{"formula": "Pt₂Ba₃Sb₃", "sg": "Cmcm, No. 63", "xc": "r2SCAN+rVV10", "states at the Fermi level [per eV per atom]": 0.40}
{"formula": "Ta2Nb10RuAu3", "sg": "Pmmm", "xc": "r2SCAN", "states at the Fermi level [per eV per atom]": 1.14}
{"formula": "Pd5PtIn6", "sg": "Cmmm", "xc": "r2SCAN", "states at the Fermi level [per eV per atom]": 0.29}
{"formula": "RhMg₂Ca₈", "sg": "C2/m, No. 12", "xc": "r2SCAN", "states at the Fermi level [per eV per atom]": 0.85}
{"formula": "GaY₄AsS₂", "sg": "P2/m, No. 10", "xc": "r2SCAN", "states at the Fermi level [per eV per atom]": 0.21}
{"formula": "Sn₂RhLa₄", "sg": "P2₁/m, No. 11", "xc": "r2SCAN", "states at the Fermi level [per eV per atom]": 0.43}
{"formula": "Ga₈Pd₃Ca₃", "sg": "Immm, No. 71", "xc": "r2SCAN", "states at the Fermi level [per eV per atom]": 0.28}
{"formula": "In₃MnY₃Ge₂", "sg": "P6̄2m, No. 189", "xc": "r2SCAN", "states at the Fermi level [per eV per atom]": 0.47}
{"formula": "Ru₂MnHf", "sg": "P4/mmm, No. 123", "xc": "r2SCAN", "states at the Fermi level [per eV per atom]": 0.45}
{"formula": "VTiCrTe₄", "sg": "Cm, No. 8", "xc": "r2SCAN", "states at the Fermi level [per eV per atom]": 0.25}
{"formula": "Pt₄Rh₃Co₂", "sg": "C2/m, No. 12", "xc": "r2SCAN", "states at the Fermi level [per eV per atom]": 0.89}
{"formula": "Y4BiAs3", "sg": "P63/mmc", "xc": "r2SCAN+rVV10", "states at the Fermi level [per eV per atom]": 0.20}
{"formula": "Ir₂Fe", "sg": "C2/m, No. 12", "xc": "r2SCAN", "states at the Fermi level [per eV per atom]": 0.79}
{"formula": "Ti₈C₄Bi", "sg": "C2/m, No. 12", "xc": "r2SCAN", "states at the Fermi level [per eV per atom]": 0.52}
{"formula": "Ni₁₂BaB₆", "sg": "R3̄m, No. 166", "xc": "r2SCAN", "states at the Fermi level [per eV per atom]": 0.47}
{"formula": "SrRh2SnP", "sg": "P4/nmm", "xc": "r2SCAN", "states at the Fermi level [per eV per atom]": 0.61}
{"formula": "Hf3Ni4Si2", "sg": "P-62m", "xc": "r2SCAN", "states at the Fermi level [per eV per atom]": 0.83}
{"formula": "ThY₂Ce₃S₆", "sg": "C2/m, No. 12", "xc": "r2SCAN", "states at the Fermi level [per eV per atom]": 0.68}
{"formula": "SmFe2Ge2", "sg": "I4/mmm", "xc": "r2SCAN", "states at the Fermi level [per eV per atom]": 0.36}
{"formula": "GaMoNbTi", "sg": "P4mm, No. 99", "xc": "r2SCAN", "states at the Fermi level [per eV per atom]": 0.38}
{"formula": "Sn₄IrRh₃", "sg": "Pm, No. 6", "xc": "r2SCAN", "states at the Fermi level [per eV per atom]": 0.39}
{"formula": "Ca₂Ba₁₃", "sg": "P1̄, No. 2", "xc": "r2SCAN", "states at the Fermi level [per eV per atom]": 0.94}
{"formula": "Zn₃Rh₄Ta", "sg": "P4/mmm, No. 123", "xc": "r2SCAN", "states at the Fermi level [per eV per atom]": 0.20}
{"formula": "12L-perovskite Ir₃CeBa₄O₁₂", "xc": "r2SCAN", "states at the Fermi level [per eV per atom]": 0.33}